Simulation summary

1. MgAlInGeO6 in R3: MVS (remark: doubtful) orientationally averaged effective hole mass (harmonic average) 1.926 m_e
2. Br3F in Cmc21, under 2 GPa: GLLB-SC orientationally averaged effective hole mass (harmonic average) 2.193 m_e
3. ordered Hg0.4Mg0.6S0.8Se0.2 in R3m: r²SCAN orientationally averaged effective hole mass (harmonic average) 0.361 m_e
4. Zn4Mg3Te7 in Cm: r²SCAN orientationally averaged effective hole mass (harmonic average) 0.323 m_e, Hill shear modulus 18.82 GPa, Young's modulus (Voigt–Reuss–Hill average) 49.39 GPa, Poisson's ratio from the Hill-averaged bulk and shear moduli 0.312, speed of sound (longitudinal, polycrystalline) 3.815 km s⁻¹
5. ordered Cd0.25Mg0.75O in Pmm2: mBJ (remark: doubtful) orientationally averaged effective hole mass (harmonic average) 2.774 m_e
6. β-quartz silica: DFT-LDA (remark: doubtful) orientationally averaged effective hole mass (harmonic average) 2.674 m_e
7. SnMgH6 in R-3: GLLB-SC orientationally averaged effective hole mass (harmonic average) 2.219 m_e
8. C5FeO5 in C2/c, under 6 GPa: mBJ (remark: doubtful) orientationally averaged effective hole mass (harmonic average) 7.779 m_e